Calculated properties

Crystal; Space group; Case; Method; Remark; Result
the gas-phase dissociative electron attachment e⁻ + MnCp(CO)2(NH3) → Mn(CO)2(NH3) + Cp⁻; -; -; PBE0-D3(BJ)//ωB97X-D3(BJ); "not checked against measurements; the double hybrid and the other functionals disagree"; thermochemical threshold energy at 0 K 1.90 eV
MgAl2O4 spinel; Fd-3m; Zn on Al's site, with the pure elements as reservoirs; rev-vdW-DF2 with HSE06 band edges; not checked against measurements; "formation energy with Fermi level in mid gap 4.78 eV; most stable charge with Fermi level in mid gap -1 e"
tetragonal rutile SnO2; -; mercury-for-tin substitution, charge -1, spin 1/2, about C2h symmetry, nucleus: O with 2 Sn at 2.03 Å and 1 Hg at 2.14 Å, 2.14 Å from the atom with the most spin, mean of 2 alike; hybrid DFT (HSE06); -; "isotropic ¹⁷O hyperfine coupling a -72.3 MHz; axial ¹⁷O hyperfine coupling b (A∥ = a + 2b) -25.8 MHz; quadrupole coupling eQVzz/h of ¹⁷O 8.01 MHz; field-gradient asymmetry η 0.34; net spin on the atom (in its Voronoi cell) 0.155 electrons; net s spin on the atom (in its PAW sphere) 0.010 electrons"
decomposition of surface-bound Rh(CH2CHCH2)(CO)2 to surface-bound Rh(CH2CHCH)(CO)2 and H on Rh(211) with 1.9 coadsorbed CH2CHCH2 per nm²; -; 1.07 nm² cell; harmonic transition-state theory on optB88-vdW//rev-vdW-DF2; "the same calculation in rev-vdW-DF2 missed its lab check on clean surfaces' barriers; the layer rearranges into a higher form than its reference, and a lower one may exist; may be too fast, as any rise to the separated fragments isn't counted"; "log10 of the forward rate constant in s⁻¹ (200 °C) 9.2; log10 of the forward rate constant in s⁻¹ (300 °C) 9.8; log10 of the forward rate constant in s⁻¹ (400 °C) 10.2"
cubic Cu; Fm-3m, #225; Zr_Cu–F_Cu defect pair, 108-site supercell; RPBE on rescaled r2SCAN geometries; "the same calculation in r2SCAN missed its lab check on indium's pairs in Cu and Ag; the interaction reaches far, so further shells and periodic images may matter"; binding energy (of the most stable configuration found, positive if they attract) 0.935 eV
amorphous oxide with a metal composition of In:Ga:Zn = 1:4:1; -; "Ga atom (bonded to 4 O; 2.69 Å from the defect) at interstitial H (charge -1; as a hydroxyl; nearest metals Ga at 2.4 Å, Ga at 2.7 Å, In at 2.8 Å, In at 3.0 Å and Ga at 3.1 Å)"; HSE06 on r2SCAN geometries; "such values missed their lab check; a learned potential made the glass; metals trap two of the electrons, and in HSE06 such forms are almost never as stable as charge +1"; quadrupole coupling C_Q of ⁷¹Ga -18.6 MHz
zinc-blende GaP; F-43m; vanadium (V, which isn't a vacancy) on Ga's site, net spin 2 μB at charge 0 and 3 μB at charge -1; hybrid DFT (HSE06); such barriers missed their lab check, and real ones can be far lower; Marcus capture barrier (electron capture at charge 0) 0.28 eV
Mo(C6H6)(CO)2 + SiH2Cl2 → MoH(SiHCl2)(C6H6)(CO)2 (gas phase, oxidative addition); -; -; ωB97X-D3(BJ); -; "Hirshfeld charge on the Mo in the first reactant 0.32 e; Si-H distance (reacting bond in the second reactant) 1.47 Å; Si-H Mayer bond order (reacting bond in the second reactant) 0.94; Hirshfeld charge on the Si in the second reactant 0.35 e"
α-quartz SiO2; -; aluminum–vacancy defect pair (Al_Si–V_O), net spin 1 μB at charge 0 and 0 μB at charge -1; DD-r2SCAN; one charge is never the lowest (negative U); "transition level above valence band (0/-1) 5.45 eV; transition level below conduction band (0/-1) 5.13 eV"
Si on C's site near the interface of SiO2 on 4H-SiC(1-100); -; 0.7 Å into the 4H-SiC from interface 1, at a site bonded to 4 Si, Fermi level at the VBM of 4H-SiC, against Si and graphite; HISS; "one site in one model; includes a wider rearrangement of the stack; a charge may be bound only by the small cell; not checked against measurements"; formation energy (charge 0) 3.62 eV
4H-SiC; P63mc, #186; complex formed by a scandium-for-silicon substitution and a vanadium-for-silicon substitution, in its lowest form at each charge; hybrid DFT (HSE06); not checked against measurements; "change in formation energy at a hydrostatic volume change of -1.5% (charge -1, Fermi level at the valence band top) 297 meV; change in formation energy at a hydrostatic volume change of +1.5% (charge -1, Fermi level at the valence band top) -291 meV; change in formation energy at -2% biaxial strain in the (001) plane (charge -1, Fermi level at the valence band top) 695 meV; change in formation energy at +2% biaxial strain in the (001) plane (charge -1, Fermi level at the valence band top) -915 meV; change in formation energy at -1% strain under uniaxial stress along [100] in the most favourable orientation (charge -1, Fermi level at the valence band top) 57 meV; change in formation energy at +1% strain under uniaxial stress along [100] in the most favourable orientation (charge -1, Fermi level at the valence band top) -223 meV"
hexagonal La2O3; -; nitrogen–vacancy defect pair (N_O–V_La), charge -3, spin 1/2, on the O site with 6 La at a mean 2.73 Å, about C1 symmetry, nucleus: La with 6 O at 2.37 to 2.78 Å and 1 N at 2.42 Å, 2.42 Å from the atom with the most spin; DD-PBE0 on HSE06 geometries; -; net spin on the atom (in its Voronoi cell) 0.059 electrons
bixbyite In2O3; -; nitrogen interstitial, net spin 1 μB at charge +2 and 2 μB at charge +1; DFT (r2SCAN); "one vibration describes it poorly; such values missed their lab check"; "effective phonon energy (charge +2, along the +2/+1 configuration coordinate) 66 meV; effective phonon energy (charge +1, along the +2/+1 configuration coordinate) 56 meV"
gaseous CHF2CHF; -; name: 1,2,2-trifluoroethyl radical; binary-encounter-Bethe (BEB) theory on G0W0 levels//ωB97X-D3(BJ); not checked against measurements; "total electron-impact ionization cross section at 10 eV 0.000216 Å²; total electron-impact ionization cross section at 12 eV 0.0940 Å²; total electron-impact ionization cross section at 15 eV 0.289 Å²; total electron-impact ionization cross section at 20 eV 1.21 Å²; total electron-impact ionization cross section at 30 eV 3.53 Å²; total electron-impact ionization cross section at 50 eV 6.09 Å²"
(100) surface of Si0.5Ge0.5 in the 2×1 reconstruction with one H at each end of every dimer; -; etch step (*Ge)(*Si)(*SiH)GeF + HF(g) + H2O(g) → (*Ge)(*Si)GeF2 + *SiH2 + H2O(g) (HF breaking the Ge-Si dimer bond, with H2O as the proton's relay), at the Ge that starts bonded to F at 1.77, Si at 2.40, Si at 2.46 and Ge at 2.44 Å, whose 2.46 Å bond breaks, 1.22 nm² cell; transition-state theory on r2SCAN+rVV10; "this method missed its lab check on barriers; one random arrangement of the alloy"; "log10 of the rate constant of crossing the barrier in s⁻¹ (from the adsorbed state, 25 °C) -11.0; log10 of the rate constant of crossing the barrier in s⁻¹ (from the adsorbed state, 250 °C) -1.1; log10 of the rate constant of crossing the barrier in s⁻¹ (from the adsorbed state, 600 °C) 4.1"
cubic CaF2; Fm-3m, #225; fluorine–fluorine defect pair (F_i–F_i), in its lowest form at each charge; HSEsol; not checked against measurements; relaxation volume (charge 0) 15.1 Å³